Crystal  System  Theory  Result
the transition state of the gas-phase reaction Al(CH3)3 + Si(OCH3)(OSiH3)3 → Al(OSi(OSiH3)3)(CH3)2 + C2H6  singlet path; second reactant: a molecular model of a methoxy group; surface modeled: silica  ωB97X-D3(BJ)  forming C–C bond length 2.42 Å; Mayer bond order for the newly forming carbon–carbon bond 0.40
reactant complex of the gas-phase reaction HfCpCl3 + Si(OCH3)(OSiH3)3 → Hf(OSi(OSiH3)3)Cl3 + cyclo[CH(CH3)CHCHCHCH]  singlet; second reactant: a molecular model of a methoxy group; surface modeled: silica  ωB97X-D3(BJ)  internuclear distance R(C–C) of the bond created by the reaction 3.36 Å; Mayer bond index for the C-C bond formed by the reaction 0.00
gaseous CH2FCH2  name: 2-fluoroethyl radical  ωB97X-D3(BJ)  interatomic distance d(C-C) 1.478 Å; shortest carbon–hydrogen bond length 1.082 Å; maximum C–H bond length 1.101 Å; R_C–F 1.395 Å
gaseous CHF=CH  name: 2-fluorovinyl radical  ωB97X-D3(BJ)  interatomic distance d(C-C) 1.301 Å; shortest carbon–hydrogen bond length 1.076 Å; maximum C–H bond length 1.085 Å; R_C–F 1.358 Å
gaseous C2H⁺  triplet, cation of: ethynyl radical  ωB97X-D3(BJ)  interatomic distance d(C-C) 1.249 Å; R_C–H 1.086 Å; C-C-H angle 180 degrees